tetragonal ordered Ba₀.₂₅Sr₀.₇₅S (space group P4/mmm) / LDA / Debye temperature derived from elastic moduli 317.4 K
Nb4Mo3Ir (space group Pmmm) / GGA-PBEsol / Debye temperature derived from elastic moduli 387.4 K
orthorhombic TaAg₂ (space group Cmcm) / SevenNet-0 (machine-learned potential) / Debye temperature derived from elastic moduli 214.2 K
CdSnO3 (space group R3c) / GGA-PBEsol / Debye temperature derived from elastic moduli 446.8 K